Simulation summary

[revPBE] In2GaAlO6 (space group P-6m2), neutral O vacancy (next to 1 Ga and 3 In), 30-atom cell, from the pure elements (remark: doubtful: it includes the strain energy of another functional's geometry): ΔEf = 3.88 eV
[PBE] PdAuSn₈ (space group No. 21): cell length a = 6.591 Å, b = 11.72 Å, c-axis length = 6.630 Å, volumetric mass density = 8.129 g/cm^3, average nearest-neighbour interatomic distance = 2.841 Å, shortest interatomic contact = 2.828 Å